* As3Ga4In6P5Sb2 in Cm: MS0 (remark: doubtful: it includes the strain energy of another functional's geometry) energy of mixing ΔE_mix (reference states: In3Ga2P4Sb and In3Ga2As4Sb, both in space group R3m) 6.130 meV/atom
* AlBiS2 in R-3m, (11-20) surface, 5.2 Å film: r2SCAN+SOC IP 5.05 eV
* HfNi6Sb in P4/mmm: r2SCAN meta-GGA cell volume per atom 12.6 Å³/atom
* BiCuSeTe, neutral Se antisite on the Te site (Se_Te) in a sheet, 32-atom supercell, referenced to the pure elements: vdW-DF3-opt2 (remark: doubtful: it includes the strain energy of another functional's geometry) energy of formation -0.28 eV
* Ba3SrLa2O6 in C2: GGA-PBEsol heat of formation -2.78 eV/atom
* STeY2 (11-20) surface in R3m, 9.9 Å thick film: WC work function φ 3.24 eV
* CuV9 (010) surface in Cmmm, 5.9 Å thick film: HSE06 hybrid DFT calculated energy band gap 0.00 eV
* SrPdAgSi2 in I-4m2, (100) surface, 8.7 Å film: GGA-PBEsol work function φ 3.87 eV
* Hg4MgTe5 in Cm, Bi substitutional on Te (Bi_Te) (site 5 of 5), 1 in every 15 substituted: PET-OMAD-S (machine-learned potential) substitution energy E_sub 1.25 eV
* CoRhTaZn in F-43m, neutral Zn-site vacancy (V_Zn), 32-atom supercell, referenced to the pure elements: GGA-PBEsol energy of formation 1.99 eV
* Al3N2P in I-4m2, Ge substituting for P, 1 in 9: BEEF-vdW substitution energy E_sub 2.46 eV
* Nb4BSi in P4/mcc, (101) surface, 5.7 Å film: r2SCAN meta-GGA calculated energy band gap 0.00 eV
* Mo2S5SeTi, Br substitutional on S (Br_S) (site 1 of 5) in a sheet, 1 in every 15 substituted: r2SCAN meta-GGA cell parameter a 3.254 Å, cell parameter along the b axis 17.07 Å, vertical height h between the lowest and highest atoms 3.371 Å, mean distance between the dopant and its 3 nearest neighbours 2.599 Å, relative change in area per atom 0.584 %
* CuNi2Sb (110) surface in Fm-3m, 10.4 Å thick film: r2SCAN+rVV10 work function φ 4.74 eV
* Cl5FSnTl2 in I4mm: GGA-PBEsol cell parameter a 6.994 Å, c lattice constant 9.465 Å, ρ_calc 5.192 g/cm³, average nearest-neighbour interatomic distance 2.544 Å, average distance from Tl to its 12 nearest neighbors 3.450 Å
* Al4Mg2Sr3 (010) surface in C2/m, 9.6 Å thick film: r2SCAN meta-GGA average DOS within approximately ±0.2 eV of the Fermi level 0.532 states/eV per atom
* Ag2HgI2S (100) surface in Cmc21, 20.3 Å thick film: HSE06 hybrid DFT electron affinity 4.09 eV
* LaNiS3Sc in P21/m: r2SCAN+rVV10 heat of formation -2.00 eV/atom
* Hg3Zn2Te5 in Imm2: optB88-vdW (remark: doubtful: it includes the strain energy of another functional's geometry) heat of formation -0.21 eV/atom
* CMoNZr in P3, neutral Mo antisite on the Zr site (Mo_Zr) (3-fold site), 36-atom supercell, referenced to the pure elements: SevenNet-l3i5 (machine-learned potential) energy of formation 1.02 eV
* SZr2 in P-3m1: HSE06 hybrid DFT average DOS within approximately ±0.4 eV of the Fermi level 0.315 states/eV per atom
* GeP3SbSiZn2 in P1: DFT-LDA polycrystalline shear wave velocity 3.305 km/s, Debye characteristic temperature from elastic data 399.0 K
* MnSiGe in Fmm2: DFT-LDA cell volume per atom 12.1 Å³/atom
* NbS2H in R3m, sheet, 2 layers: HSE06+D3 energy of cleavage 0.34 J/m²
* AsGaIn2P2 (010) surface in Cm, 10.2 Å thick film: HSE03 electron affinity 3.96 eV
* As4CuZr2 in P-4m2, neutral Zr antisite on the Cu site (Zr_Cu), supercell of 28 atoms: r2SCAN+rVV10+SOC average DOS within approximately ±0.4 eV of the Fermi level 0.299 states/eV per atom
* Sb3Se4 in R-3m, Br substitutional on Se (Br_Se) (3-fold site), 1 in every 16 substituted: r2SCAN+D3(BJ) substitution energy E_sub -0.03 eV
* Be4Si3CN8 in C2: SG4 m_e* 0.38 mₑ
* Ga8Mg2Pd in P4/mmm, neutral Ga interstitial (Ga_i), 33-atom supercell, referenced to the pure elements: HSE06 hybrid DFT (remark: doubtful: it includes the strain energy of another functional's geometry) energy of formation 1.11 eV
* Al2Ni3Zn in P4/mmm: MACE-MPA-0 (machine-learned potential) elastic stiffness c44 110.2 GPa, Poisson's ratio ν_H in the Hill approximation 0.337
* Cl5Cs2HfI in I4mm: r2SCAN meta-GGA (remark: doubtful) m_e* 1.87 mₑ
* LaPt3Sb in I4mm: HISS average DOS within approximately ±0.4 eV of the Fermi level 0.396 states/eV per atom